First-principles data

At the r²SCAN+rVV10 level, a C atom (in C3H8AlO2; bonded to 3 H and C; one of 2 alike) of the adsorbed product of the step O-AlMe(OiPr)* + H2O → O-Al(OH)(OiPr)* + CH4 (earlier: AlMe2(OiPr) monomer binds at O-H and loses Me as CH4) on α-cristobalite SiO2(101) with 4.9 single silanols per nm² (coverage 0.61 per nm²) (remark: the product may have lower forms) shows a bond length C-H of 1.09 Å, a bond length C-C of 1.52 Å and a height above the adsorbate-free surface's top heavy atom of 3.3 Å. According to r²SCAN+rVV10, a C atom (in C9H17HfN2; bonded to H, 2 C and Hf; one of 5 alike) of reacted HfCp(NMe2)3 (split into C9H17HfN2 (on Mo and O) and C2H6N (on Mo)) on O-covered Mo(110) (0.50 ML, threefold sites, 2×1) (coverage 0.89 × 10¹⁴ cm⁻²) (remark: other products may be lower) has a bond length C-H of 1.08 Å, a shortest bond length C-C of 1.41 Å, a longest bond length C-C of 1.42 Å, a bond length C-Hf of 2.57 Å and a height above the adsorbate-free surface's top heavy atom of 2.8 Å. According to r²SCAN+rVV10, a C atom (bonded to H, 2 C and Pt, and to Ir of the surface) of intact adsorbed Pt(MeCp)Me3 on Ir(111)-(2×2) with 0.25 ML of O in fcc sites (coverage 0.98 × 10¹⁴ cm⁻²) has a bond length C-H of 1.10 Å, a bond length C-C of 1.47 Å, a bond length C-Pt of 2.42 Å, a bond length C-Ir (to the surface) of 2.26 Å and a height above the adsorbate-free surface's top heavy atom of 1.1 Å. At the r²SCAN+rVV10 level, a C atom (in C3H6O2; bonded to 3 H and C) of reacted EtCOOH (inserted into a surface Si-Si bond) on Si(100)-(2×1), with one OH and one H on each dimer, and every OH on the same side of the row (coverage 0.85 per nm²) (remark: other products may be lower) shows a bond length C-H of 1.09 Å, a bond length C-C of 1.52 Å and a height above the adsorbate-free surface's top heavy atom of 1.5 Å. At the r²SCAN+rVV10 level, a C atom (in C6H16N, which has no bond to the surface; bonded to 3 H and C; one of 3 alike) of reacted NEt3 (turned into C6H16N (with H from the slab, with no bond to the surface)) on 1 ML H(fcc)/Ru(0001) (coverage 0.99 × 10¹⁴ cm⁻²) (remark: other products may be lower) shows a bond length C-H of 1.09 Å, a bond length C-C of 1.51 Å and a height above the adsorbate-free surface's top heavy atom of 3.9 Å. According to r²SCAN+rVV10, a C atom (bonded to 2 H, C and Ga; one of 2 alike) of intact adsorbed GaEt3 on hydroxylated monoclinic HfO2(-111), with 2.3 terminal OH and 2.3 bridging OH per nm² (coverage 0.76 per nm²) has a bond length C-H of 1.10 Å, a bond length C-C of 1.53 Å, a bond length C-Ga of 1.99 Å and a height above the adsorbate-free surface's top heavy atom of 2.7 Å. At the r²SCAN+rVV10 level, a C atom (bonded to 3 H and N; one of 4 alike) of intact adsorbed Zr(NEtMe)4 on hydroxylated α-Al2O3(0001), with 15.3 bridging OH per nm² (coverage 0.73 per nm²) shows a bond length C-H of 1.10 Å, a bond length C-N of 1.46 Å and a height above the adsorbate-free surface's top heavy atom of 2.9 Å. At the r²SCAN+rVV10 level, a C atom (bonded to 3 H and C) of intact adsorbed EtSH on clean RuAl(110) surface (coverage 1.00 × 10¹⁴ cm⁻²) (remark: at best metastable, as a reacted form is lower) shows a bond length C-H of 1.09 Å, a bond length C-C of 1.51 Å and a height above the adsorbate-free surface's top heavy atom of 4.0 Å.